CoMnO3 [R-3], (10-14) surface, ending in O over 2 O, from the bulk band edges by DFT-HSE06 => IP 7.18 eV
MgCd3Te4(010) surface [No. 38], terminated by a half layer of Cd2Te2 over MgCdTe2, from the bulk band edges by r2SCAN+rVV10 => IP 5.78 eV
olivine LiMgAsO4(010) surface, terminated by a half layer of Li over O, from the bulk band edges by DFT-HSE06 => IP 8.26 eV
Sr3CaO4(010) surface [No. 65], terminated by Sr2O2 over SrCaO2, from the bulk band edges by DFT-HSE06 => IP 4.26 eV